Simulation summary

1. Cu6SnWSe4S4 (Imm2), +0.8% biaxial strain in the (010) plane: PET-OMat-S (machine-learned potential) lowest zone-center optical phonon frequency (negative if imaginary) 47.78 cm⁻¹
2. La-In compound La$_{3}$In$_{2}$ (I4/mmm): DFT-PBEsol lowest zone-center optical phonon frequency (negative if imaginary) 36.48 cm⁻¹
3. Mo-W compound Mo$_{2}$W$_{5}$ (R-3m), lattice fixed to that of Ta$_{2}$W$_{5}$: hybrid DFT (HSE06) lowest zone-center optical phonon frequency (negative if imaginary) 141.8 cm⁻¹
4. LiScCu4 (F-43m): PET-OMAD-S (machine-learned potential) lowest zone-center optical phonon frequency (negative if imaginary) 108.9 cm⁻¹